First-principles data

Q: What does r2SCAN give for RhPtBi₄ (C2/m, monoclinic) (spin polarization neglected)?
A: The theoretical density is 12.10 g/cc, the E_coh per atom is 3.56 eV per atom and the total DOS at the Fermi energy is 0.522 per eV per atom.

Q: What does PBE give for Y2GeI2 (R-3m)?
A: The volume per atom is 36.0 Å3/atom.